DFT results

ωB97X-D3(BJ) run on gas-phase reaction Hf(CH3O)3Cp + Si(OH)3(Si(OH)3) → Hf(Si(OH)3)(CH3O)2Cp + Si(OH)3(OCH3), second reactant: a molecular model of an oxygen vacancy, which is an Si-Si bond; surface modeled: silica finished: interatomic distance R(Hf-Si) of the newly created bond in the first product = 2.70 Å, Mayer's bond order for the new hafnium-silicon bond in the first-listed product = 0.90, Hirshfeld stockholder charge on the first product's hafnium atom = 0.59 e, new Si–O bond length in the second product = 1.63 Å, MBO of the newly formed Si–O bond in product 2 = 1.20, partial atomic charge of silicon in the second product (Hirshfeld method) = 0.56 e